First-principles data

| formula | symmetry | method | result | experimental value |
|---|---|---|---|---|
| Ga3Te4Cl | Cm, monoclinic | r²SCAN+rVV10 | crystal density 5.04 g/cm^3; energy relative to competing phases 14 meV/atom; cohesion energy 3.11 eV per atom | - |
| tin monoselenide (SnSe) | Ama2, orthorhombic | r²SCAN+rVV10 | crystal density 6.09 g/cm^3; cohesion energy 3.55 eV per atom | SnSe (Pnma): cohesive energy = 619 kJ/mol, or 3.21 eV per atom (heats of formation); SnSe (orthorhombic, Pnma): density = 6.19 g/cm³ |